First-principles data

formula, system, functional, remark, result
amorphous In2O3, "O atom (bonded to 3 In at 2.00 to 2.11 Å), defect-free, quenched sample 7", HSE06 on r2SCAN geometries, such values missed their lab check; a learned potential made the glass, ¹⁷O C_Q 5.49 MHz
amorphous In-Zn-O with In:Zn = 1:2, "O atom (bonded to 1 In and 3 Zn at 1.94 to 2.10 Å) (the higher in coupling of 2 such), melt-quench model no. 4, without defects", HSE06 on r2SCAN geometries, such values missed their lab check; a learned potential made the glass, ¹⁷O C_Q -1.46 MHz
amorphous In-Ga-O with In:Ga = 3:1, "O atom (bonded to 3 In and 1 Ga; 2.52 Å from the defect) at an O vacancy holding one H (charge -1; as H on metal; the missing O was bonded to 3 In and 1 Ga; nearest metals Ga at 1.7 Å, In at 1.9 Å, In at 2.4 Å, In at 2.5 Å and In at 3.6 Å)", LAK on r2SCAN geometries, "such values missed their lab check; a learned potential made the glass; it may ionize in a larger cell; metals trap two of the electrons, and in HSE06 such forms are almost never as stable as charge +1; the sign means little, as η is near 1", ¹⁷O C_Q -2.99 MHz
amorphous In-Zn-O with In:Zn = 1:3, "O atom (bonded to 2 In and 2 Zn; 2.61 Å from the defect) at interstitial H (charge -1; as a hydroxyl; nearest metals Zn at 2.4 Å, Zn at 2.7 Å, Zn at 2.7 Å, In at 2.8 Å and In at 2.9 Å)", r2SCAN, "such values missed their lab check; a learned potential made the glass; it may ionize in a larger cell; metals trap two of the electrons, and in HSE06 such forms are almost never as stable as charge +1; includes a lasting rearrangement of the glass", ¹⁷O C_Q 2.76 MHz; asymmetry parameter of the nuclear quadrupole interaction 0.35
amorphous Ga-Zn-O with Ga:Zn = 5:1, "O atom (bonded to 2 Ga and 1 Zn; 2.72 Å from the defect) at interstitial H (charge -1; as H on metal; nearest metals Ga at 1.5 Å, Zn at 2.1 Å, Ga at 2.5 Å, Ga at 2.8 Å and Ga at 2.9 Å)", LAK on r2SCAN geometries, such values missed their lab check; a learned potential made the glass; usually not the lowest form at this charge, ¹⁷O C_Q 5.05 MHz
"amorphous mixed oxide of indium, gallium and zinc in the atomic proportions 5:1:3", "O atom (bonded to 1 Ga and 2 Zn; to 1 Ga and 3 Zn without the defect; 3.13 Å from the defect) at interstitial H (charge -1; as H on metal; nearest metals In at 1.8 Å, In at 1.9 Å, Zn at 2.8 Å, Ga at 2.9 Å and Zn at 3.2 Å)", HSE06 on r2SCAN geometries, such values missed their lab check; a learned potential made the glass; usually not the lowest form at this charge, ¹⁷O C_Q 4.31 MHz
amorphous In-Zn-O with In:Zn = 2:1, "O atom (bonded to 2 In and 2 Zn at 1.96 to 2.20 Å), melt-quench model no. 5, without defects", r2SCAN, "such values missed their lab check; a learned potential made the glass; the sign means little, as η is near 1", ¹⁷O C_Q 1.93 MHz; asymmetry parameter of the nuclear quadrupole interaction 0.93
amorphous In-Ga-Zn oxide (In:Ga:Zn = 1:4:1), "O atom (bonded to 3 Ga; 3.33 Å from the defect) at an O vacancy (charge 0; the missing O was bonded to 1 In, 1 Ga and 1 Zn; nearest metals In at 2.3 Å, Zn at 2.3 Å, Ga at 2.6 Å, Ga at 2.6 Å and Zn at 3.2 Å)", r2SCAN, such values missed their lab check; a learned potential made the glass; it may ionize in a larger cell; includes a lasting rearrangement of the glass, ¹⁷O C_Q 3.61 MHz; asymmetry parameter of the nuclear quadrupole interaction 0.73
"amorphous mixed oxide of indium, gallium and zinc in the atomic proportions 10:1:1", "O atom (bonded to 3 In; 3.67 Å from the defect) at an O vacancy (charge 0; the missing O was bonded to 4 In; nearest metals In at 1.8 Å, In at 2.0 Å, In at 2.4 Å, In at 2.7 Å and In at 3.9 Å)", r2SCAN, such values missed their lab check; a learned potential made the glass, ¹⁷O C_Q 4.11 MHz; asymmetry parameter of the nuclear quadrupole interaction 0.18
amorphous In-Ga-O with In:Ga = 2:1, "O atom (bonded to 3 In and 1 Ga; 2.57 Å from the defect) at an O vacancy (charge 0; the missing O was bonded to 2 In and 1 Ga; nearest metals Ga at 1.5 Å, In at 1.9 Å, In at 2.4 Å, In at 3.2 Å and Ga at 3.3 Å)", HSE06 on r2SCAN geometries, "such values missed their lab check; a learned potential made the glass; the sign means little, as η is near 1", ¹⁷O C_Q 1.86 MHz
amorphous In-Ga oxide (In:Ga = 1:2), "O atom (bonded to 2 In and 1 Ga; 3.20 Å from the defect) at interstitial H (charge +1; as a hydroxyl; nearest metals Ga at 2.5 Å, In at 2.9 Å, In at 2.9 Å, Ga at 3.0 Å and Ga at 3.2 Å)", HSE06 on r2SCAN geometries, such values missed their lab check; a learned potential made the glass; the structure isn't a minimum in HSE06, ¹⁷O C_Q 5.96 MHz
amorphous Ga-Zn-O with Ga:Zn = 1:1, "O atom (bonded to 1 Ga and 2 Zn at 1.80 to 1.95 Å), melt-quench model no. 4, without defects", HSE06 on r2SCAN geometries, such values missed their lab check; a learned potential made the glass, ¹⁷O C_Q 5.48 MHz
"amorphous mixed oxide of indium, gallium and zinc in the atomic proportions 2:1:1", "O atom (bonded to 2 In and 1 Zn; 3.37 Å from the defect) at an O vacancy holding one H (charge -1; as H on metal; the missing O was bonded to 2 In and 1 Ga; nearest metals In at 2.0 Å, In at 2.1 Å, Ga at 2.1 Å, Zn at 2.7 Å and Zn at 3.2 Å)", r2SCAN, "such values missed their lab check; a learned potential made the glass; it may ionize in a larger cell; metals trap two of the electrons, and in HSE06 such forms are almost never as stable as charge +1", ¹⁷O C_Q -4.99 MHz; asymmetry parameter of the nuclear quadrupole interaction 0.64
"amorphous mixed oxide of indium, gallium and zinc in the atomic proportions 2:1:3", "O atom (bonded to 3 In and 1 Zn; 3.09 Å from the defect) at an O vacancy holding two H (charge 0; as two H on metals; the missing O was bonded to 2 In and 2 Zn; nearest metals In at 2.2 Å, In at 2.2 Å, Zn at 2.4 Å, Zn at 3.1 Å and Zn at 3.1 Å)", r2SCAN, such values missed their lab check; a learned potential made the glass, ¹⁷O C_Q 4.26 MHz; asymmetry parameter of the nuclear quadrupole interaction 0.34
amorphous Ga-Zn-O with Ga:Zn = 1:5, "O atom (bonded to 1 Ga and 3 Zn; to 1 Ga and 2 Zn without the defect; 3.69 Å from the defect) at an O vacancy (charge 0; the missing O was bonded to 1 Ga and 3 Zn; nearest metals Ga at 1.4 Å, Zn at 1.7 Å, Zn at 2.0 Å, Zn at 2.3 Å and Zn at 3.4 Å)", HSE06 on r2SCAN geometries, such values missed their lab check; a learned potential made the glass, ¹⁷O C_Q -1.18 MHz
"amorphous mixed oxide of indium, gallium and zinc in the atomic proportions 1:1:2", "O atom (bonded to 3 In and 1 Zn; 3.00 Å from the defect) at an O vacancy (charge +2; the missing O was bonded to 4 Zn; nearest metals Zn at 1.9 Å, Zn at 2.2 Å, Zn at 2.4 Å, Zn at 2.7 Å and Zn at 2.9 Å)", r2SCAN, such values missed their lab check; a learned potential made the glass, ¹⁷O C_Q 0.92 MHz; asymmetry parameter of the nuclear quadrupole interaction 0.70
"amorphous mixed oxide of indium, gallium and zinc in the atomic proportions 1:2:1", "O atom (bonded to 1 In, 1 Ga and 1 Zn; 2.70 Å from the defect) at interstitial H (charge -1; as a hydroxyl; nearest metals Ga at 2.4 Å, Ga at 2.5 Å, In at 3.1 Å, Ga at 3.3 Å and Ga at 3.3 Å)", HSE06 on r2SCAN geometries, "such values missed their lab check; a learned potential made the glass; metals trap two of the electrons, and in HSE06 such forms are almost never as stable as charge +1; includes a lasting rearrangement of the glass", ¹⁷O C_Q 4.70 MHz
"amorphous mixed oxide of indium, gallium and zinc in the atomic proportions 1:1:4", "O atom (bonded to 1 In, 1 Ga and 1 Zn; 3.93 Å from the defect) at interstitial H (charge +1; as a hydroxyl; nearest metals Zn at 2.3 Å, Ga at 2.6 Å, Ga at 2.7 Å, In at 2.9 Å and Zn at 2.9 Å)", r2SCAN, such values missed their lab check; a learned potential made the glass, ¹⁷O C_Q 4.93 MHz; asymmetry parameter of the nuclear quadrupole interaction 0.11
"amorphous mixed oxide of indium, gallium and zinc in the atomic proportions 3:2:1", "O atom (bonded to 2 In and 1 Ga; 3.59 Å from the defect) at an O vacancy (charge +2; the missing O was bonded to 1 In and 2 Ga; nearest metals Ga at 1.9 Å, Ga at 2.1 Å, In at 2.1 Å, In at 3.3 Å and Ga at 3.5 Å)", HSE06 on r2SCAN geometries, "such values missed their lab check; a learned potential made the glass; includes a lasting rearrangement of the glass; the sign means little, as η is near 1", ¹⁷O C_Q 4.17 MHz
amorphous In-Ga-Zn oxide (In:Ga:Zn = 2:3:1), "O atom (bonded to 2 In and 1 Ga; 3.92 Å from the defect) at interstitial H (charge -1; as a hydroxyl; nearest metals Ga at 2.4 Å, Zn at 2.6 Å, In at 2.8 Å, Ga at 3.0 Å and Ga at 3.1 Å)", r2SCAN, "such values missed their lab check; a learned potential made the glass; metals trap two of the electrons, and in HSE06 such forms are almost never as stable as charge +1; includes a lasting rearrangement of the glass", ¹⁷O C_Q 5.98 MHz; asymmetry parameter of the nuclear quadrupole interaction 0.10
amorphous In-Zn-O with In:Zn = 5:1, "O atom (bonded to 3 In and 1 Zn; 3.77 Å from the defect) at an O vacancy (charge +2; the missing O was bonded to 1 In and 2 Zn; nearest metals Zn at 2.0 Å, Zn at 2.1 Å, In at 2.3 Å, Zn at 3.2 Å and In at 3.6 Å)", r2SCAN, such values missed their lab check; a learned potential made the glass, ¹⁷O C_Q -1.01 MHz; asymmetry parameter of the nuclear quadrupole interaction 0.29
amorphous Ga-Zn-O with Ga:Zn = 2:1, "O atom (bonded to 2 Ga and 1 Zn; 3.13 Å from the defect) at interstitial H (charge -1; as a hydroxyl; nearest metals Ga at 2.4 Å, Zn at 2.5 Å, Zn at 3.1 Å, Ga at 3.1 Å and Zn at 3.2 Å)", r2SCAN, such values missed their lab check; a learned potential made the glass; it may ionize in a larger cell; metals trap two of the electrons, ¹⁷O C_Q 3.66 MHz; asymmetry parameter of the nuclear quadrupole interaction 0.39
amorphous Ga-Zn-O with Ga:Zn = 1:2, "O atom (bonded to 4 Zn; 3.69 Å from the defect) at an O vacancy holding two H (charge +2; as one H on metal and a hydroxyl; the missing O was bonded to 1 Ga and 3 Zn; nearest metals Ga at 1.7 Å, Zn at 2.3 Å, Zn at 2.8 Å, Zn at 3.0 Å and Zn at 3.4 Å)", HSE06 on r2SCAN geometries, such values missed their lab check; a learned potential made the glass, ¹⁷O C_Q 2.74 MHz
amorphous In-Zn-O with In:Zn = 1:5, "O atom (neighbours Zn at 1.90 Å (which has 3 O), Zn at 1.92 Å (3 O), Zn at 1.98 Å (4 O), Zn at 2.01 Å (4 O); 3.5 Å from the defect) at an O vacancy holding one H (charge +1; as H on metal; the missing O was bonded to 1 In and 3 Zn; nearest metals In at 2.0 Å, Zn at 2.1 Å, Zn at 2.3 Å, Zn at 3.1 Å and Zn at 3.2 Å)", r2SCAN, such values missed their lab check; a learned potential made the glass, ¹⁷O C_Q -2.07 MHz; asymmetry parameter of the nuclear quadrupole interaction 0.38
amorphous In-Zn oxide (In:Zn = 1:1), "O atom (bonded to 3 In and 1 Zn; 2.47 Å from the defect) at an O vacancy holding one H (charge -1; as H on metal; the missing O was bonded to 1 In and 2 Zn; nearest metals Zn at 1.7 Å, In at 1.9 Å, Zn at 2.0 Å, Zn at 3.1 Å and Zn at 3.4 Å)", r2SCAN, "such values missed their lab check; a learned potential made the glass; it may ionize in a larger cell; metals trap two of the electrons, and in HSE06 such forms are almost never as stable as charge +1", ¹⁷O C_Q -3.92 MHz; asymmetry parameter of the nuclear quadrupole interaction 0.71
amorphous In-Ga-O with In:Ga = 1:1, "O atom (bonded to 4 In at 2.15 to 2.30 Å), melt-quench model no. 7, without defects", HSE06 on r2SCAN geometries, such values missed their lab check; a learned potential made the glass, ¹⁷O C_Q 2.90 MHz
amorphous In-Ga-Zn oxide (In:Ga:Zn = 1:3:6), "O atom (bonded to 1 In and 3 Zn; 3.79 Å from the defect) at interstitial H (charge -1; as H on metal; nearest metals Zn at 1.6 Å, Zn at 1.8 Å, Zn at 2.6 Å, Ga at 2.9 Å and Ga at 3.4 Å)", r2SCAN, such values missed their lab check; a learned potential made the glass; usually not the lowest form at this charge; includes a lasting rearrangement of the glass, ¹⁷O C_Q -2.96 MHz; asymmetry parameter of the nuclear quadrupole interaction 0.47
InGaZnO4 in a low-density amorphous state at 5.24 g/cm³, "O atom (bonded to 1 In, 1 Ga and 1 Zn; 2.89 Å from the defect) at an O vacancy holding two H (charge 0; as two H on metals; the missing O was bonded to 1 In, 1 Ga and 1 Zn; nearest metals Ga at 1.7 Å, Zn at 2.0 Å, In at 2.6 Å, Zn at 3.0 Å and In at 3.6 Å)", r2SCAN, such values missed their lab check; a learned potential made the glass; includes a lasting rearrangement of the glass, ¹⁷O C_Q -4.20 MHz; asymmetry parameter of the nuclear quadrupole interaction 0.81
amorphous In-Ga-O with In:Ga = 1:5, "O atom (bonded to 1 In and 2 Ga; 3.68 Å from the defect) at interstitial H (charge -1; as a hydroxyl; nearest metals Ga at 2.3 Å, Ga at 2.6 Å, In at 2.7 Å, Ga at 2.8 Å and Ga at 3.1 Å)", HSE06 on r2SCAN geometries, "such values missed their lab check; a learned potential made the glass; metals trap two of the electrons, and in HSE06 such forms are almost never as stable as charge +1", ¹⁷O C_Q 5.03 MHz
"amorphous mixed oxide of indium, gallium and zinc in the atomic proportions 4:1:1", "O atom (bonded to 2 In and 2 Zn; 3.13 Å from the defect) at interstitial H (charge -1; as a hydroxyl; nearest metals In at 2.6 Å, In at 2.7 Å, In at 2.8 Å, Zn at 3.2 Å and In at 3.2 Å)", r2SCAN, "such values missed their lab check; a learned potential made the glass; it may ionize in a larger cell; metals trap two of the electrons, and in HSE06 such forms are almost never as stable as charge +1", ¹⁷O C_Q -2.41 MHz; asymmetry parameter of the nuclear quadrupole interaction 0.81
"amorphous mixed oxide of indium, gallium and zinc in the atomic proportions 3:1:1", "O atom (bonded to 2 In and 1 Ga; 3.75 Å from the defect) at an O vacancy (charge 0; the missing O was bonded to 2 In and 2 Zn; nearest metals Zn at 1.6 Å, Zn at 1.8 Å, In at 1.8 Å, In at 2.5 Å and Zn at 3.7 Å)", LAK on r2SCAN geometries, such values missed their lab check; a learned potential made the glass, ¹⁷O C_Q 4.32 MHz